Calculated properties

| crystal | space group | case | functional | remark | result | expt. |
|---|---|---|---|---|---|---|
| orthorhombic ordered Ta0.5Nb0.5O2 | Cmmm | - | r²SCAN | - | N(E) within ~0.2 eV of EF 0.457 states/eV per atom | - |
| monoclinic Ge4 Ni3 Pd1 | Pm | -2% uniaxial strain along [100] | PBE | - | N(E) within ~0.2 eV of EF 0.327 states/eV per atom | - |
| fcc gold | - | - | LAK | - | N(E) within ~0.2 eV of EF 0.279 states/eV per atom; average Fermi velocity 14.31 10⁵ m/s; GH 11.44 GPa; Hill-averaged Young's modulus 33.06 GPa; C11 109.5 GPa; C12 95.03 GPa | shear modulus 29 GPa, Young's modulus 79 GPa (annealed), C11 186 GPa (fcc, single crystal, 298 K), C12 162 GPa (cubic, single crystal, 298 K, adiabatic) |
| rhombohedral Ni6 Pd1 | R-3 | +2.25% shear strain between [1-100] and [0001] | PBE | - | N(E) within ~0.2 eV of EF 1.711 states/eV per atom; spin polarization near the Fermi level -80.00 %; largest on-site spin moment 0.688 Bohr magnetons; energy difference ΔE with respect to the unstrained lattice 1.295 meV per atom; shearing stress 1.573 GPa | - |
| Mg6CuSn | Amm2 | - | PBE+D3(BJ) | - | N(E) within ~0.2 eV of EF 0.358 states/eV per atom | - |
| hexagonal N3 Nb1 V2 | P-6 | - | LDA | - | N(E) within ~0.2 eV of EF 0.275 states/eV per atom | - |
| TaVN2 | P4/mmm | at 5 GPa | r2SCAN+rVV10 | - | N(E) within ~0.2 eV of EF 0.686 states/eV per atom; average Fermi velocity 4.944 10⁵ m/s | - |
| tetragonal Ru2 Ta1 Ti1 | P4/mmm | +4.5% shear strain between [100] and [001] | PBEsol | - | N(E) within ~0.2 eV of EF 0.771 states/eV per atom; average Fermi velocity 3.238 10⁵ m/s; energy difference ΔE with respect to the unstrained lattice 8.860 meV per atom; shearing stress 4.273 GPa | - |
| monoclinic Ni1 Pd1 Pt2 Si4 | Pm | +1.5% biaxial strain in the (001) plane | r²SCAN | - | N(E) within ~0.2 eV of EF 0.231 states/eV per atom | - |
| orthorhombic Al1 As1 In1 N1 | Pmm2 | - | LAK | doubtful: the k-mesh, or the interpolation on it, may be too coarse | N(E) within ~0.2 eV of EF 0.245 states/eV per atom | - |
| orthorhombic B2 Sc1 Ta1 | Pmn2_1 | - | r²SCAN | - | N(E) within ~0.2 eV of EF 0.482 states/eV per atom | - |
| orthorhombic nickel monogermanide | - | -2.25% uniaxial strain along [100], other dimensions held | r²SCAN | - | N(E) within ~0.2 eV of EF 0.302 states/eV per atom | - |
| orthorhombic Cd1 Pb1 Ti2 | Pmmm | +1.5% biaxial strain in the (001) plane, other dimensions held | r2SCAN+rVV10 | - | N(E) within ~0.2 eV of EF 0.725 states/eV per atom; average Fermi velocity 3.450 10⁵ m/s; energy difference ΔE with respect to the unstrained lattice 6.154 meV per atom; average in-plane normal stress (+ tensile, − compressive) 3.373 GPa | - |
| L10 NiFe | P4/mmm | +1% uniaxial strain along [100] | optB88-vdW | - | N(E) within ~0.2 eV of EF 0.634 states/eV per atom; average Fermi velocity 4.699 10⁵ m/s; spin polarization near the Fermi level -45.56 %; largest on-site spin moment 2.580 Bohr magnetons; energy difference ΔE with respect to the unstrained lattice 0.878 meV per atom; uniaxial tensile stress (negative in compression) 1.963 GPa | unstrained Fe0.5Ni0.5 (alloy, Fm-3m): ordered moment 2.6 μB (for Fe, neutron diffraction and magnetometry) |
| hexagonal Re1 Se4 W1 | P-6m2 | at 2 GPa | revPBE | - | N(E) within ~0.2 eV of EF 0.514 states/eV per atom | - |
| monoclinic Mo1 Se4 Sn1 | P2/m | - | rSCAN | - | N(E) within ~0.2 eV of EF 0.500 states/eV per atom | - |
| monoclinic S4 Sn1 Ti1 | P2/m | on the lattice of HfSnS4 | r2SCAN+rVV10 | - | N(E) within ~0.2 eV of EF 0.101 states/eV per atom | - |
| trigonal Ge1 Pb1 | P-3m1 | - | PBE | - | N(E) within ~0.2 eV of EF 0.552 states/eV per atom; average Fermi velocity 7.280 10⁵ m/s | - |
| B2 AuLi | - | - | PBE | - | N(E) within ~0.2 eV of EF 0.237 states/eV per atom; C11 54.50 GPa; C12 57.02 GPa; C44 38.47 GPa | - |
| Nb3Sn | Pm-3m | -1.5% biaxial strain in the (111) plane | PBE | - | N(E) within ~0.2 eV of EF 1.004 states/eV per atom; average Fermi velocity 3.043 10⁵ m/s; energy difference ΔE with respect to the unstrained lattice 8.329 meV per atom; average in-plane normal stress (+ tensile, − compressive) -4.551 GPa | - |
| cubic Co1 Cu1 In1 Pd1 | F-43m | - | r²SCAN | - | N(E) within ~0.2 eV of EF 0.469 states/eV per atom; average Fermi velocity 7.413 10⁵ m/s; spin polarization near the Fermi level -36.31 %; largest on-site spin moment 1.822 Bohr magnetons | - |
| tetragonal As3 Hg4 K1 | P4/mmm | - | PBE | - | N(E) within ~0.2 eV of EF 0.359 states/eV per atom | - |
| orthorhombic Ag1 Ir1 W2 | Pmm2 | at 6 GPa | PBE | - | N(E) within ~0.2 eV of EF 0.656 states/eV per atom; average Fermi velocity 3.915 10⁵ m/s | - |
| orthorhombic C4 Er1 Ti1 | Pmmm | on the lattice of ErHfC4 | PBEsol | - | N(E) within ~0.2 eV of EF 0.951 states/eV per atom; spin polarization near the Fermi level -69.44 %; largest on-site spin moment 2.357 Bohr magnetons | - |
| monoclinic Br1 Ga1 Mn1 Se2 | P2/m | - | r²SCAN | not the ground state | N(E) within ~0.2 eV of EF 0.036 states/eV per atom; spin polarization near the Fermi level 19.18 %; largest on-site spin moment 4.442 Bohr magnetons | - |
| tetragonal Ag2 La1 Li1 | P4/mmm | -1.6% uniaxial strain along [110] | PW91 | - | N(E) within ~0.2 eV of EF 0.675 states/eV per atom; average Fermi velocity 5.166 10⁵ m/s; energy difference ΔE with respect to the unstrained lattice 0.594 meV per atom; uniaxial tensile stress (negative in compression) -0.430 GPa | - |
| tetragonal Cu1 Fe1 O1 Te1 | P4/nmm | +2.4% biaxial strain in the (001) plane, other dimensions held | rev-vdW-DF2 | - | N(E) within ~0.2 eV of EF 0.955 states/eV per atom; spin polarization near the Fermi level -54.53 %; largest on-site spin moment 3.272 Bohr magnetons; energy difference ΔE with respect to the unstrained lattice 11.73 meV per atom; average in-plane normal stress (+ tensile, − compressive) 4.189 GPa | - |
| orthorhombic ordered Sn0.5Ge0.5 | Imm2 | +1% biaxial strain in the (001) plane, other dimensions held | PBE | - | N(E) within ~0.2 eV of EF 0.065 states/eV per atom; energy difference ΔE with respect to the unstrained lattice 1.662 meV per atom; average in-plane normal stress (+ tensile, − compressive) 1.008 GPa | - |
| tetragonal Al2 Co1 Cu1 | P4/mmm | - | revPBE | - | N(E) within ~0.2 eV of EF 0.314 states/eV per atom; average Fermi velocity 6.563 10⁵ m/s; spin polarization near the Fermi level 9.49 %; largest on-site spin moment 0.595 Bohr magnetons | - |
| trigonal C2 Ge2 Nb1 Si3 | P3m1 | at 15 GPa | PBE | - | N(E) within ~0.2 eV of EF 0.243 states/eV per atom | - |
| hexagonal Nb1 S2 Sn1 | P6_3/mmc | at 6 GPa | r²SCAN | - | N(E) within ~0.2 eV of EF 0.287 states/eV per atom | - |
| monoclinic Cu1 O4 Zn3 | Cm | - | r²SCAN | - | N(E) within ~0.2 eV of EF 0.514 states/eV per atom | - |